Computed values

Task: estimate the r2SCAN+rVV10 result for Cs4SrCl6 (R-3c).
Answer: Cs 5p orbital occupancy per atom 6.0, normalized first moment of the occupied Cs 5p projected density of states about the VBM -5.82 eV, Cl 3p orbital occupancy per atom 5.8 and normalized first moment of the occupied Cl 3p projected density of states about the VBM -0.53 eV

Task: estimate the r²SCAN result for La6Co2Au (Immm).
Answer: Au 5d orbital occupancy per atom 9.5 and occupied Au 5d band center relative to the Fermi level -4.71 eV

Task: estimate the r²SCAN result for Na5BiO5 (C2/m).
Answer: Bi 6s orbital occupancy per atom 1.0, normalized first moment of the occupied Bi 6s projected density of states about the VBM -8.04 eV, Bi 6p orbital occupancy per atom 1.2, normalized first moment of the occupied Bi 6p projected density of states about the VBM -3.08 eV, O 2p orbital occupancy per atom 5.2 and normalized first moment of the occupied O 2p projected density of states about the VBM -1.07 eV

Q: What does r2SCAN+rVV10 give for AsTe2 (C2/m)?
A: The As 4s orbital occupancy per atom is 1.9, the occupied As 4s band center relative to the Fermi level is -10.73 eV, the As 4p orbital occupancy per atom is 3.1, the occupied As 4p band center relative to the Fermi level is -3.99 eV, the Te 5s orbital occupancy per atom is 1.9 and the occupied Te 5s band center relative to the Fermi level is -11.18 eV.

Q: What does r²SCAN give for Ra3Ir2H12 (P-3m1)?
A: The Ir 5d orbital occupancy per atom is 8.2, the normalized first moment of the occupied Ir 5d projected density of states about the VBM is -1.11 eV, the H 1s orbital occupancy per atom is 1.4 and the normalized first moment of the occupied H 1s projected density of states about the VBM is -2.26 eV.

Task: estimate the r²SCAN result for MgRuSn2 (Cmcm).
Answer: Ru 4d orbital occupancy per atom 7.7, occupied Ru 4d band center relative to the Fermi level -2.24 eV, Sn 5s orbital occupancy per atom 1.4, occupied Sn 5s band center relative to the Fermi level -7.80 eV, Sn 5p orbital occupancy per atom 2.9 and occupied Sn 5p band center relative to the Fermi level -3.56 eV

Task: estimate the r²SCAN result for MgCuAu4 (C2/m).
Answer: Cu 3d orbital occupancy per atom 9.8, occupied Cu 3d band center relative to the Fermi level -2.52 eV, Au 5d orbital occupancy per atom 9.8 and occupied Au 5d band center relative to the Fermi level -4.67 eV

Q: What does r²SCAN give for LaCuAl6 (P4/mmm)?
A: The Al 3p orbital occupancy per atom is 2.2 and the occupied Al 3p band center relative to the Fermi level is -3.60 eV.

Q: What does r²SCAN give for LuIr3B2 (P6/mmm)?
A: The B 2p orbital occupancy per atom is 2.5 and the occupied B 2p band center relative to the Fermi level is -5.24 eV.

Q: What does r²SCAN give for LaYCu2Ge2 (P-3m1)?
A: The La 5d orbital occupancy per atom is 2.1, the occupied La 5d band center relative to the Fermi level is -2.51 eV, the La 4f orbital occupancy per atom is 0.2, the occupied La 4f band center relative to the Fermi level is -1.75 eV, the Y 4d orbital occupancy per atom is 2.0 and the occupied Y 4d band center relative to the Fermi level is -2.77 eV.

Task: estimate the r²SCAN result for ScPd2Sb (I4/mmm).
Answer: Sb 5p orbital occupancy per atom 3.7 and occupied Sb 5p band center relative to the Fermi level -4.13 eV

Task: estimate the r²SCAN result for Y3InAl3 (C2/m).
Answer: Y 4d orbital occupancy per atom 2.0, occupied Y 4d band center relative to the Fermi level -1.56 eV, In 5s orbital occupancy per atom 1.0, occupied In 5s band center relative to the Fermi level -6.46 eV, In 5p orbital occupancy per atom 2.3 and occupied In 5p band center relative to the Fermi level -2.95 eV

Q: What does r²SCAN give for Hf2CuBi (P21/m)?
A: The Hf 5d orbital occupancy per atom is 3.2, the occupied Hf 5d band center relative to the Fermi level is -2.02 eV, the Cu 3d orbital occupancy per atom is 9.6, the occupied Cu 3d band center relative to the Fermi level is -3.73 eV, the Bi 6s orbital occupancy per atom is 1.6 and the occupied Bi 6s band center relative to the Fermi level is -12.05 eV.

Q: What does r²SCAN give for Sc5Mg2Rh2Pt (P4/mbm)?
A: The Sc 3d orbital occupancy per atom is 1.9, the occupied Sc 3d band center relative to the Fermi level is -1.95 eV, the Rh 4d orbital occupancy per atom is 8.5, the occupied Rh 4d band center relative to the Fermi level is -2.79 eV, the Pt 5d orbital occupancy per atom is 9.0 and the occupied Pt 5d band center relative to the Fermi level is -3.82 eV.

Q: What does r²SCAN give for Hf3InB (Pm-3m)?
A: The Hf 5d orbital occupancy per atom is 2.9, the occupied Hf 5d band center relative to the Fermi level is -2.37 eV, the In 5s orbital occupancy per atom is 1.1, the occupied In 5s band center relative to the Fermi level is -6.35 eV, the In 5p orbital occupancy per atom is 2.6 and the occupied In 5p band center relative to the Fermi level is -2.44 eV.

Task: estimate the r2SCAN+rVV10 result for Y6InGe2Te3 (C2/m).
Answer: Te 5p orbital occupancy per atom 4.5 and occupied Te 5p band center relative to the Fermi level -3.56 eV

Q: What does r²SCAN give for La4RuPd2 (C2/m)?
A: The La 5d orbital occupancy per atom is 2.1, the occupied La 5d band center relative to the Fermi level is -1.92 eV, the La 4f orbital occupancy per atom is 0.2, the occupied La 4f band center relative to the Fermi level is -1.93 eV, the Ru 4d orbital occupancy per atom is 7.4 and the occupied Ru 4d band center relative to the Fermi level is -2.06 eV.

Q: What does r²SCAN give for Y4RhInGe4 (C2/m)?
A: The In 5p orbital occupancy per atom is 2.1, the occupied In 5p band center relative to the Fermi level is -3.23 eV, the Ge 4s orbital occupancy per atom is 1.3, the occupied Ge 4s band center relative to the Fermi level is -9.04 eV, the Ge 4p orbital occupancy per atom is 2.9 and the occupied Ge 4p band center relative to the Fermi level is -3.02 eV.

Q: What does r2SCAN+rVV10 give for TiAsSe4 (C2/m)?
A: The Ti 3d orbital occupancy per atom is 2.6, the occupied Ti 3d band center relative to the Fermi level is -2.37 eV, the As 4s orbital occupancy per atom is 1.8, the occupied As 4s band center relative to the Fermi level is -10.87 eV, the As 4p orbital occupancy per atom is 2.8 and the Se 4p orbital occupancy per atom is 4.4.

Q: What does r²SCAN give for Ca3NiSn4 (Pmmn)?
A: The Ni 3d orbital occupancy per atom is 9.0, the occupied Ni 3d band center relative to the Fermi level is -1.63 eV, the Sn 5s orbital occupancy per atom is 1.6, the occupied Sn 5s band center relative to the Fermi level is -7.38 eV, the Sn 5p orbital occupancy per atom is 3.2 and the occupied Sn 5p band center relative to the Fermi level is -2.66 eV.

Q: What does r2SCAN+rVV10 give for (NH4)2ZnF4 (P21/c)?
A: The F 2p orbital occupancy per atom is 5.8 and the normalized first moment of the occupied F 2p projected density of states about the VBM is -2.48 eV.

Task: estimate the r²SCAN result for ZrPd6Zn (P4/mmm).
Answer: Zr 4d orbital occupancy per atom 2.8, occupied Zr 4d band center relative to the Fermi level -2.91 eV, Pd 4d orbital occupancy per atom 9.3, occupied Pd 4d band center relative to the Fermi level -2.71 eV, Zn 3d orbital occupancy per atom 10 and occupied Zn 3d band center relative to the Fermi level -6.81 eV

Q: What does r²SCAN give for Y2Ir3CuGe4 (P-4m2)?
A: The Y 4d orbital occupancy per atom is 2.0, the occupied Y 4d band center relative to the Fermi level is -2.69 eV, the Ir 5d orbital occupancy per atom is 8.1, the occupied Ir 5d band center relative to the Fermi level is -3.10 eV, the Cu 3d orbital occupancy per atom is 9.7 and the occupied Cu 3d band center relative to the Fermi level is -3.43 eV.

Task: estimate the r2SCAN+rVV10 result for C24H22ClNO3 (P1).
Answer: C 2p orbital occupancy per atom 2.8, normalized first moment of the occupied C 2p projected density of states about the VBM -4.90 eV, H 1s orbital occupancy per atom 0.7, normalized first moment of the occupied H 1s projected density of states about the VBM -5.57 eV, O 2p orbital occupancy per atom 4.4 and normalized first moment of the occupied O 2p projected density of states about the VBM -3.84 eV

Q: What does r2SCAN+U+rVV10 give for Rb4Mn3Cl10 (I4/mmm)?
A: The Rb 4p orbital occupancy per atom is 6.0, the normalized first moment of the occupied Rb 4p projected density of states about the VBM is -9.09 eV, the Mn 3d orbital occupancy per atom is 5.2, the normalized first moment of the occupied Mn 3d projected density of states about the VBM is -2.49 eV, the Cl 3p orbital occupancy per atom is 5.7 and the normalized first moment of the occupied Cl 3p projected density of states about the VBM is -1.86 eV.

Q: What does r2SCAN+U give for CsTiVF6 (Imma)?
A: The Cs 5p orbital occupancy per atom is 6.0, the normalized first moment of the occupied Cs 5p projected density of states about the VBM is -9.85 eV, the Ti 3d orbital occupancy per atom is 2.0, the normalized first moment of the occupied Ti 3d projected density of states about the VBM is -4.75 eV, the V 3d orbital occupancy per atom is 3.4 and the normalized first moment of the occupied V 3d projected density of states about the VBM is -1.10 eV.

Task: estimate the r²SCAN result for Nb5Mn3 (P4/mmm).
Answer: Nb 4d orbital occupancy per atom 4.2, occupied Nb 4d band center relative to the Fermi level -2.53 eV, Mn 3d orbital occupancy per atom 5.9 and occupied Mn 3d band center relative to the Fermi level -1.94 eV

Task: estimate the r²SCAN result for EuNiIn4 (Cmcm).
Answer: In 5s orbital occupancy per atom 1.1, occupied In 5s band center relative to the Fermi level -5.59 eV, In 5p orbital occupancy per atom 2.0 and occupied In 5p band center relative to the Fermi level -3.07 eV

Task: estimate the r²SCAN result for PdZn3 (I4/mmm).
Answer: Pd 4d orbital occupancy per atom 9.6, occupied Pd 4d band center relative to the Fermi level -3.53 eV, Zn 3d orbital occupancy per atom 10 and occupied Zn 3d band center relative to the Fermi level -7.70 eV

Task: estimate the r²SCAN result for YInTeO6 (P312).
Answer: Te 5s orbital occupancy per atom 0.7, normalized first moment of the occupied Te 5s projected density of states about the VBM -8.88 eV, Te 5p orbital occupancy per atom 1.2, normalized first moment of the occupied Te 5p projected density of states about the VBM -4.88 eV, O 2p orbital occupancy per atom 5.0 and normalized first moment of the occupied O 2p projected density of states about the VBM -2.01 eV

Task: estimate the r²SCAN result for ZrNbC2 (R-3m).
Answer: Zr 4d orbital occupancy per atom 2.8, Nb 4d orbital occupancy per atom 3.8, C 2p orbital occupancy per atom 3.3 and occupied C 2p band center relative to the Fermi level -3.73 eV

Task: estimate the r²SCAN result for MoZn13 (C2/m).
Answer: Mo 4d orbital occupancy per atom 6.5, occupied Mo 4d band center relative to the Fermi level -2.05 eV, Zn 3d orbital occupancy per atom 10 and occupied Zn 3d band center relative to the Fermi level -7.66 eV